{"compound": "amorphous SiO₂ with 4.1 OH/nm²", "system": "reaction OH* + BuSH → SBu* + H2O (BuSH = butanethiol), 1.45 nm² cell", "method": "optB88-vdW//r²SCAN+rVV10", "remark": "r2SCAN+rVV10 missed its lab check on barriers; one patch of a glass that a learned potential made; the slab has a lower form", "Ea from the adsorbed state [eV]": 1.62, "transition-state level, with the zero of energy at the separated reactants [eV]": 0.47}
{"compound": "perovskite SrTiO3 with 4 Ca for Sr in 8 formula units", "system": "one quasi-random cell, (001) film at +3% biaxial strain, space group Pm, pseudocubic axes a ≤ b", "method": "PBEsol", "remark": "not checked against measurements; for one orientation of the dopants", "cell parameter a [Å]": 3.979, "lattice constant b [Å]": 3.979, "c-axis lattice constant [Å]": 3.764, "volume per f.u. [Å^3]": 59.58}
{"compound": "Rh(100) surface carrying 3.5 adsorbed oxygen atoms per nm², with no termination before adsorption", "system": "reaction H2O(g) → O(surface) + H2(g), 1.15 nm² cell", "method": "RPBE//r²SCAN+rVV10", "remark": "r2SCAN+rVV10 missed its lab check", "ΔEr averaged over coverage from 0 to this value [eV]": 0.66}
{"compound": "amorphous Si₃N₄ with 4.3×10¹⁴ cm⁻² NH₂ and 4.3×10¹⁴ cm⁻² NH", "system": "B2H6 adsorbed, 1.16 nm² cell", "method": "rev-vdW-DF2//r²SCAN+rVV10", "remark": "not checked against measurements; one patch of a glass that a learned potential made; the slab has a lower form", "molecular ΔE_ads (negative for binding) [eV]": -0.37}
{"compound": "the aqueous oxidation of the Ge-Ge bond of GeH2(OH)-GeH3 (a cluster model of germanium) by H2O2", "system": "3 further explicit waters, etchant at 1 mol/L, multistep oxidation", "method": "ωB97M-V/SMD//B3LYP-D4", "remark": "this method missed its lab check", "electronic energy of the reactant complex relative to the isolated reactants [kJ mol⁻¹]": -33.9, "TS1 electronic energy relative to infinitely separated reactants (Ge-O bond forming, 2 H transfers) [kJ mol⁻¹]": 44.5, "ΔE_elec of the intermediate (adduct) vs. separated reactants [kJ mol⁻¹]": 43.3, "electronic energy of the second transition state relative to the separated reactants (Ge-O forms, Ge-Ge breaks and O-O breaks) [kJ/mol]": 98.3, "E_elec(PC) rel. to isolated reactants [kJ mol⁻¹]": -414.7}
{"compound": "bilayer of α-In2Se3 (fourfold side up) on α-In2Se3 (fourfold side down) midway between AbBcA BaCcB and AbBcA CbAaC stacking", "system": "under a vertical pressure of 4 GPa, sites lettered from the bottom, anions in capitals", "method": "HSE06-D3(BJ) on r²SCAN+rVV10 geometries", "remark": "not checked against measurements; a layer's own planes slip at some shifts, so it may keep its form only by symmetry; sensitive to the layer spacing, which this method didn't relax", "energy (enthalpy) relative to AbBcA BaCcB stacking [meV per unit cell]": 79.19}
{"compound": "pristine Mo(110)", "system": "ordered monolayer of the carboxylic acid C13H23F3O2 (R-COOH → RCOO* + ½ H2, R = 12,12,12-trifluorododecyl), 4.09 molecules per nm², 2 per cell", "method": "rev-vdW-DF2", "remark": "not checked against measurements; a carboxylate has bent over, and binds through its carbon too", "average reaction energy per adsorbate (uncoated surface and gas as reference, negative = favourable) [eV]": -3.32, "SAM formation energy per area vs the unfunctionalized surface and gas-phase precursor (favorable when negative) [eV/nm²]": -13.6}
{"compound": "4H-SiC", "space_group": "P63mc", "system": "interstitial H, 4H polytype, charge +1, no free-carrier scattering, averaged over directions", "method": "PBEsol (partly with r²SCAN force constants) + T-matrix and Boltzmann transport", "remark": "the same calculation in r2SCAN missed its lab check on dopants that give free carriers; the defect's scattering is probably a little low; rough, as an atom is too loosely held to be harmonic; rough, as it relaxed to another structure than r2SCAN's; that move may be an artifact of one k-point; rough, as its distortion may be an artifact of one k-point", "defect density required to reduce the lattice thermal conductivity by 10% at 300 K [per cm³]": 1.6e+19, "defect density required to reduce the lattice thermal conductivity by 50% at 300 K [per cm³]": 3.6e+20}
{"compound": "amorphous ternary oxide containing indium and gallium in a mole ratio of 1 to 1", "system": "In atom (bonded to 5 O at 2.08 to 2.21 Å), defect-free, quenched sample 4", "method": "r²SCAN", "remark": "such values missed their lab check, which had only other elements; a learned potential made the glass", "nuclear quadrupole interaction constant C_Q(¹¹⁵In) [MHz]": 167, "quadrupolar asymmetry": 0.57}
{"compound": "reaction PhEt* → cyclo[C(CHCH3)CHCHCHCHCH]* + H* on Ru(0001)", "system": "PhEt: ethylbenzene", "method": "non-spin-polarized r²SCAN+rVV10//rev-vdW-DF2", "remark": "the same calculation in rev-vdW-DF2 missed its lab check; these minima needn't be the lowest", "forward barrier height from the neighboring reactant-side minimum to the saddle point [eV]": 0.081, "reverse Ea from the product-side minimum next to the TS [eV]": 0.623}
{"compound": "gas-phase reaction CH3NHCN → CH2NCN + H2", "method": "ωB97M(2)//PBE0-D3(BJ)", "remark": "not checked against measurements", "298 K enthalpy of reaction [kJ mol⁻¹]": 127.2}
{"compound": "W", "space_group": "Im-3m", "system": "Ni on W's site at the top of the slip by 1/2[11-1] on (112)", "method": "PBEsol on r²SCAN geometries", "remark": "not checked against measurements", "ΔE_seg (site adjacent to the fault plane, nearest position, negative = segregation favored) [eV]": -1.135}
{"compound": "B3 aluminum monophosphide", "system": "In incorporated on the Al sublattice (InAl)", "method": "r²SCAN with HSE06 band edges", "only stable charge state [e]": 0.00}
{"compound": "gaseous CH2F", "system": "name: fluoromethyl radical", "method": "binary-encounter-Bethe (BEB) theory on Hartree-Fock orbitals with an ωB97M-V threshold", "remark": "not checked against measurements", "total electron ionization cross section at 70 eV [Å²]": 3.38, "total electron ionization cross section at 100 eV [Å²]": 3.50, "total electron ionization cross section at 200 eV [Å²]": 3.04, "total electron ionization cross section at 500 eV [Å²]": 1.92, "total electron ionization cross section at 1000 eV [Å²]": 1.20}
{"compound": "amorphous In-Ga-Zn oxide (In:Ga:Zn = 2:1:1)", "system": "O atom (bonded to 3 Ga; 3.32 Å from the defect) at an O vacancy holding one H (charge +1; as H on metal; the missing O was bonded to 2 Ga and 1 Zn; nearest metals Ga at 1.8 Å, Zn at 1.9 Å, Ga at 2.6 Å, Ga at 2.7 Å and Ga at 3.7 Å)", "method": "r²SCAN", "remark": "not checked against measurements; a learned potential made the glass; without the cell's charged background, about 0.2 eV higher per unit of positive charge; with the core hole its sign may differ", "initial-state O 1s core-level binding energy shift relative to the O average in the defect-free film [eV]": 0.56, "O 1s BE shift (initial state only, same atom, defective minus pristine) [eV]": 0.12}
{"compound": "gas-phase dissociation Hf(NMe2)3(OMe) → Hf(NMe2)2(OMe) + NMe2", "method": "ωB97M-V//ωB97X-D3(BJ)", "remark": "not checked against measurements", "bond dissociation energy at 0 K [eV]": 4.10}
{"compound": "aqueous-phase oxidative attack of H₂O₂ on the Ge–Ge bond of a Ge(GeH₃)₃-GeH₃ cluster representing germanium", "system": "3 further explicit waters, etchant at 1 mol/L, one-step oxidation", "method": "ωB97M-V/C-PCM//B3LYP-D4", "remark": "this method missed its lab check; the change with temperature is unreliable; B3LYP-D4 and ωB97M-V disagree, so the saddle may be misplaced; probably too high, as this functional overestimates saddles with a long O-O bond; ωB97M-V's barriers for Ge and SiGe are far above those from measured etch rates", "log₁₀(k_TST/s⁻¹) per bond (80 °C, [etchant] = 1 M)": -15.7}
{"compound": "B1 zirconium(III) nitride", "system": "Cl incorporated on the N sublattice (ClN)", "method": "r²SCAN", "remark": "not checked against measurements", "relaxation volume [Å^3]": 11.8, "slope of the defect formation energy versus biaxial strain in the (001) plane (tensile positive) [meV/%]": -305, "dE_f/dε (uniaxial stress ∥ [100], tensile ε > 0) [meV/%]": -126}
{"compound": "free-standing α-Al₂O₃(112̄0) thin film (corundum, R3̄c, 6 cation layers)", "system": "indexed on a 4.8 × 4.8 × 13.0 Å cell, in-plane lattice relaxed, with areas as cut, bare", "method": "r²SCAN+rVV10", "remark": "not checked against measurements", "surface energy per unit area (mean of both faces) [J/m^2]": 2.5, "energy relative to the bulk α (corundum, R-3c) phase [meV per cation]": 463.8, "magnitude of the vacuum-level step across the film [eV]": 0.00}
{"compound": "Ti(N(CH3)2)2(NH2)Cl adsorbed on N/Ti-terminated TiN(100)", "method": "optB88-vdW//rev-vdW-DF2", "remark": "the same calculation in rev-vdW-DF2 missed its lab check", "ΔEf (vs. Ti(s), CH₄(g), NH₃(g), HCl(g), H₂(g)) [eV]": -2.98}
{"compound": "Si₃₀C₁₀O₅₅H₃₀ model of organosilicate glass (SiCOH) with a methyl-to-silicon ratio of 1:3", "system": "one Kr atom, at one cell's lowest site, centred 3.23 Å from the nearest atom of the undisturbed glass, closest contact Kr to H 3.25 Å", "method": "r²SCAN on r²SCAN+rVV10 geometries", "remark": "not checked against measurements; the glass is a bond-switching model", "gas insertion energy E_ins (w.r.t. the free gas, negative for binding) [eV]": -0.09}
{"compound": "melt-quenched amorphous InGaZnO₄ (quench rate 270 K/ps)", "system": "O atom (bonded to 1 In, 1 Ga and 2 Zn; 3.29 Å from the defect) at interstitial H (charge +1; as a hydroxyl; nearest metals Zn at 2.3 Å, Zn at 2.4 Å, Ga at 2.5 Å, Ga at 2.8 Å and In at 3.2 Å)", "method": "r²SCAN", "remark": "not checked against measurements; a learned potential made the glass; without the cell's charged background, about 0.2 eV higher per unit of positive charge; with the core hole its sign may differ", "initial-state O 1s core-level binding energy shift relative to the O average in the defect-free film [eV]": 1.11, "O 1s BE shift (initial state only, same atom, defective minus pristine) [eV]": 0.75}
{"compound": "amorphous In-Ga-Zn oxide (In:Ga:Zn = 10:1:1)", "system": "O atom (bonded to 4 In; 2.65 Å from the defect) at interstitial H (charge -1; as a hydroxyl; nearest metals Ga at 2.4 Å, In at 2.4 Å, Zn at 2.6 Å, In at 2.8 Å and In at 3.1 Å)", "method": "r²SCAN", "remark": "not checked against measurements; a learned potential made the glass; metals trap two of the electrons, and in HSE06 such forms are almost never as stable as charge +1; includes a lasting rearrangement of the glass; without the cell's charged background, about 0.2 eV higher per unit of positive charge; with the core hole its sign may differ", "initial-state O 1s core-level binding energy shift relative to the O average in the defect-free film [eV]": 0.11, "O 1s BE shift (initial state only, same atom, defective minus pristine) [eV]": -0.34}
{"compound": "chlorine-terminated Si(111) surface", "system": "reaction SiH3(g) + Cl* → SiH3Cl(g) (abstraction by a radical) at a surface Si atom, 1.15 nm² cell", "method": "HSE06-D3(BJ)//r²SCAN+rVV10 with a CCSD(T) cluster correction", "remark": "not checked against measurements", "adsorption energy prior to reaction (negative values indicate binding) [eV]": -0.16, "ΔE_rxn (separated reactants → separated products) [eV]": -0.56, "reaction energy ΔE from non-interacting reactants to adsorbed products, desorption not included [eV]": -0.89, "energy required to desorb the gaseous product [eV]": 0.32}
{"compound": "elementary step (CH₃)₂NNH₂* → CH₃N(CH₃)NH* + H* at the Hf/N-terminated (100) surface of HfN", "method": "rev-vdW-DF2", "remark": "not checked against measurements; the program warned about an electronic state", "reaction energy with each species adsorbed separately [eV]": -0.84}
{"compound": "[Ru(C₅H₁₀NO₂S)(H₂O)₃]²⁺(aq)", "system": "octahedral, doublet, ligand bound by 1 amine N, 1 carboxyl O and 1 thioether S; ligand, in any protonation state: L-methioninate", "method": "ωB97M-V/SMD//B3LYP-D4 with no outer waters", "IAO charge on Ru [e]": 1.16, "intrinsic atomic orbital charge on the L-methioninate ligand [e]": 0.23, "mean IAO partial charge on the H₂O ligands [e]": 0.20, "IAO charge on the most positive H [e]": 0.454, "Nα − Nβ on Ru": 0.93}
{"compound": "Si-terminated fluorite CoSi2(100) roughened by 0.5 monolayer of its own atoms on random lattice sites", "system": "mean of 2 samples, 113 Å² surface cell", "method": "PBEsol + Boltzmann transport", "remark": "the same calculation in r2SCAN missed its lab check on pure metals; the bare face reconstructs in this cell", "drift-momentum loss fraction 1 − p on electron scattering (specular = 0)": 0.762, "excess resistivity × film thickness per surface, thick-film limit [μΩ cm nm]": 12.60}
{"compound": "hydroxyl-covered monoclinic ZrO₂(1̄11) with a bridging OH density of 4.5 × 10¹⁴ cm⁻²", "system": "S atom (bonded to H and C, and to Zr of the surface; donating an H bond to O) of intact adsorbed EtSH, coverage 0.75 per nm²", "method": "r²SCAN on r²SCAN+rVV10 geometries", "remark": "at best metastable, as a reacted form is lower", "Bader effective charge of sulfur in the ground state [e]": -0.13, "Q_Bader of S (final state, incl. core-hole charge) [e]": -0.12, "Bader electron gain ΔN of the adsorbate in response to core ionization (overestimates the transferred charge)": 0.18}
{"compound": "monocation [Al(H₂P₂O₇)(H₂O)₅]⁺ in water solution", "system": "octahedral, singlet, ligand bound by 1 phosphoryl O, protonated at phosphoryl O ×2; ligand, in any protonation state: pyrophosphate", "method": "ωB97M-V/SMD//B3LYP-D4 with no outer waters", "Wiberg bond order from Al to the ligand's phosphoryl O": 0.46, "lowest Al–O(H2O) WBI": 0.36, "maximum Al–OH₂ Wiberg bond index": 0.37}
{"compound": "reaction 6 AlH3(N(CH3)3)(g) + 1/2 [ScCl3]2(g) → Al3Sc(s) + 3 AlCl(g) + 6 N(CH3)3(g) + 9 H2(g)", "method": "RPBE//rev-vdW-DF2", "remark": "this method missed its lab check, putting depositions too far uphill", "electronic energy change of the reaction, ΔE [eV]": 3.20, "ΔG at 200 °C with each gas at 1 bar [eV]": -4.09, "ΔG at 300 °C with each gas at 1 bar [eV]": -5.49, "ΔG at 400 °C with each gas at 1 bar [eV]": -6.91}
{"compound": "loss of H⁺ from the neutral complex [Cu(HSO₄)(H₂O)₃] to give [Cu(SO₄)(H₂O)₃]⁻ in water", "system": "ligand, in any protonation state: sulfate", "method": "DLPNO-CCSD(T)/CBS//B3LYP-D4 plus ωB97M-V/SMD solvation with no outer waters and a literature proton hydration energy", "remark": "the same calculation in ωB97M-V/SMD missed its lab check; the method's mean absolute error on like measurements is 4.4 log units", "dissociation constant (pKa, 25 °C)": 2.2}
{"compound": "free pair of neutral sodium and cadmium atoms", "system": "lowest electronic state found, the interaction energy over the bare nuclei's repulsion", "method": "scalar-relativistic r²SCAN", "remark": "not checked against measurements", "interatomic screening function at 1.8 Å separation": 0.00105, "interatomic screening function at 2 Å separation": 0.000608, "interatomic screening function at 2.2 Å separation": 0.000333, "interatomic screening function at 2.4 Å separation": 0.000157, "interatomic screening function at 2.6 Å separation": 4.63e-05, "interatomic screening function at 2.8 Å separation": -2.13e-05}